Crystal	Space group	System	Theory	Remark	Result
sillimanite (Al2O5Si)	-	neutral missing Al atom (v_Al) (4-fold site), supercell size: 32 atoms, reference: pure elements	r²SCAN	-	defect formation energy 13.3 eV
I2Mg	-	isolated sheet	DFT-LDA	-	CBM depth below vacuum 3.0 eV
Li2N2S3O3	C2	-	DFT-LDA	doubtful: the cell and its end members may not have kept one structure	E_mix (ref. LiNO3 and LiNS3, both R-3c) 89.78 meV per atom
GeSnC2	R3m	-	GGA-PBE	-	formation energy 0.7 eV/atom
Si4TiZr3	Pm	-	DFT-LDA	-	average DOS within approximately ±0.4 eV of the Fermi level 0.358 states/eV per atom
rock-salt BiY	-	(001) face, 12.7 Å thick film	GGA-PBE	-	workfunction 4.0 eV
SnSi3	P-4m2	Ga substituting for Sn, 1 in 8	r²SCAN	-	theoretical max. energy gap near EF 0.322 eV; theoretical HOMO-LUMO gap 0.000 eV
ZrNiSi2	Pmn21	(100) surface, 5.8 Å film	GGA-PBEsol	-	avg. NN distance rNN 2.427 Å; film thickness (nucleus to nucleus) 4.120 Å; shortest interatomic contact 2.280 Å
Zn4SSeTe2	P-42m	neutral S interstitial, 32-atom cell	r²SCAN	-	theoretical max. energy gap near EF 1.789 eV; theoretical HOMO-LUMO gap 1.789 eV
MgTe2Zn	P3m1	In incorporated on the Zn sublattice (In_Zn), 25% In doping, -0.8% biaxial strain in the (0001) plane	rSCAN	-	theoretical max. energy gap near EF 1.195 eV; theoretical HOMO-LUMO gap 0.000 eV
CLaLi3Se	P3m1	-	SevenNet-0 (machine-learned potential)	-	volume per atom 16 Å³ per atom
Ge2O6Ti	C2	-	SCAN	-	theoretical E_gap 4.7 eV